Simulation summary

Within r2SCAN meta-GGA, ZnGeAsP (Cc, #9) is found to have a volume of 21.2 Å³/atom.

Within the study of a defect (r²SCAN, against HSE06's band edges), Ar in an interstitial position in GaLa3O6 (Cmc2_1, #36) is found to have a defect's formation energy in mid-gap, under the growth that favours it of 4.01 eV and an interstitial's formation energy in mid-gap, from its element of 4.01 eV.

GeTe2O6 (P2_1/c, #14) was studied in the study of doping limits (r²SCAN, against HSE06's band edges), where its n-type doping limit below the conduction-band bottom equals 1.09 eV and its p-type doping limit above the valence-band top equals 1.84 eV.

Within r²SCAN+rVV10, WTa8 (I4/mmm, #139) is found to have a bulk modulus of 217 GPa.

Zn2CuCa2P3 (P6_3/mmc, #194) was studied in r2SCAN meta-GGA, where its formation energy equals -0.91 eV/atom.

a SnPtGd(11-21) slab (P-62m, #189) was studied in r2SCAN meta-GGA, where its surface energy equals 1.08 J/m2.

Tm2Co3Si5 (C2/c) was studied in r2SCAN meta-GGA (remark: 4f moments left out; the magnetic order is undecided), where its magnetic moment equals 0.06 μB/atom.

SnHg2SiP4 (I-4, #82) was studied in r²SCAN+rVV10 (remark: no self-trapped carrier was found), where its hole self-trapping energy equals 0.00 eV.